{"compound": "CoAlO3", "space_group": "R32", "system": "(01-12) surface, no spin", "method": "r²SCAN", "surface energy [J/m^2]": 1.94}
{"compound": "NiKBO3", "space_group": "P2_13, #198", "system": "(201) slab", "method": "r²SCAN+U", "surface energy [J/m^2]": 0.65}
{"compound": "ZrSc2Ge3", "space_group": "Cmcm, #63", "system": "(113) slab", "method": "r²SCAN", "surface energy [J/m^2]": 1.17}
{"compound": "RhTe", "space_group": "P21/c", "system": "(100) surface", "method": "r²SCAN+rVV10", "surface energy [J/m^2]": 0.74}
{"compound": "MoO2", "space_group": "Pbcn", "system": "(111) surface", "method": "r²SCAN+U", "surface energy [J/m^2]": 1.24}
{"compound": "GaZn3Ir2Li2", "space_group": "Pn-3m, #224", "system": "(110) slab", "method": "r²SCAN", "surface energy [J/m^2]": 1.30}
{"compound": "K2NH2", "space_group": "C2, #5", "system": "(001) slab", "method": "r²SCAN+rVV10", "surface energy [J/m^2]": 0.19}
{"compound": "RhCaGe3", "space_group": "Pm-3n, #223", "system": "(100) slab", "method": "r²SCAN", "surface energy [J/m^2]": 0.95}
{"compound": "Cd3Hg7AgGdTe4Se8", "space_group": "P1, #1", "system": "(010) slab", "method": "r²SCAN+rVV10", "surface energy [J/m^2]": 0.27}
{"compound": "Ti2Ge2F15", "space_group": "P3", "system": "(11-21) surface", "method": "r²SCAN+U+rVV10", "remark": "perhaps lowered by a distortion", "surface energy [J/m^2]": 0.19}
{"compound": "In2ScTl3Se6", "space_group": "P-3m1, #164", "system": "(10-14) slab", "method": "r²SCAN+rVV10", "surface energy [J/m^2]": 0.39}
{"compound": "Ga12Al11ReN24", "space_group": "R3", "system": "(11-20) surface", "method": "r²SCAN", "surface energy [J/m^2]": 1.97}
{"compound": "Al2Pt3Pd2", "space_group": "Ibam, #72", "system": "(130) slab", "method": "r²SCAN", "surface energy [J/m^2]": 1.64}
{"compound": "CrMg2N3", "space_group": "P-1, #2", "system": "(-111) slab", "method": "r²SCAN", "surface energy [J/m^2]": 0.80}
{"compound": "Ga2Zn4Ir5Nb5Mg2Li2", "space_group": "Imm2, #44", "system": "(100) slab", "method": "r²SCAN", "surface energy [J/m^2]": 2.05}
{"compound": "Al4Zn7Cu6Se8S8", "space_group": "P1, #1", "system": "(010) slab", "method": "r²SCAN", "surface energy [J/m^2]": 0.49}
{"compound": "Be3HgI6", "space_group": "R-3, #148", "system": "(3-2-12) slab", "method": "r²SCAN+rVV10", "surface energy [J/m^2]": 0.21}
{"compound": "Co9LaGe4", "space_group": "I4/mcm, #140", "system": "(001) slab", "method": "r²SCAN", "surface energy [J/m^2]": 1.66}
{"compound": "ZrSm5N6", "space_group": "P6_3/mmc, #194", "system": "(10-18) slab", "method": "r²SCAN", "surface energy [J/m^2]": 1.48}
{"compound": "Ca4TeS3", "space_group": "C2/m, #12", "system": "(101) slab", "method": "r²SCAN+rVV10", "surface energy [J/m^2]": 0.54}
{"compound": "Hf2N2Po", "space_group": "P2_1/c, #14", "system": "(100) slab", "method": "r²SCAN", "surface energy [J/m^2]": 0.49}
{"compound": "PrLiO2", "space_group": "P2_1/c, #14", "system": "(102) slab", "method": "r²SCAN", "surface energy [J/m^2]": 0.94}
{"compound": "Al3LiNa6Ge2O12", "space_group": "P1, #1", "system": "(01-1) slab", "method": "r²SCAN", "surface energy [J/m^2]": 1.06}
{"compound": "Pd3LaCa4", "space_group": "I4/mcm, #140", "system": "(105) slab", "method": "r²SCAN", "remark": "perhaps lowered by a distortion", "surface energy [J/m^2]": 0.67}
{"compound": "Ti3Zn2O8", "space_group": "P2_1/c, #14", "system": "(211) slab", "method": "r²SCAN", "surface energy [J/m^2]": 1.00}
{"compound": "NiScGa15Sn7O40", "space_group": "Pm", "system": "(021) surface, no spin", "method": "r²SCAN", "remark": "may be polar", "surface energy [J/m^2]": 1.03}
{"compound": "SrBa2TeO6", "space_group": "R-3, #148", "system": "(01-12) slab", "method": "r²SCAN", "surface energy [J/m^2]": 1.03}
{"compound": "hexagonal ReB2", "space_group": "P6_3/mmc, #194", "system": "(10-11) slab", "method": "r²SCAN", "surface energy [J/m^2]": 3.93}
{"compound": "TiAl3-type Ga3Nb", "system": "(110) slab", "method": "r²SCAN", "surface energy [J/m^2]": 1.39}
{"compound": "Re4W3Zr5Si6", "space_group": "Amm2, #38", "system": "(231) slab", "method": "r²SCAN", "surface energy [J/m^2]": 2.54}
{"compound": "SrSiAs2", "space_group": "I-42d, #122", "system": "(102) slab", "method": "r²SCAN", "surface energy [J/m^2]": 0.65}
{"compound": "Sn6SiO8", "space_group": "P6_3mc, #186", "system": "(10-10) slab", "method": "r²SCAN", "surface energy [J/m^2]": 0.24}